{"compound": "AgInSnSe4", "space_group": "Imma", "method": "r2SCAN+rVV10", "effective electron mass in the a direction [m_e]": 0.079, "c-axis electron effective mass [m_e]": 0.091, "b-axis electron effective mass [m_e]": 0.11}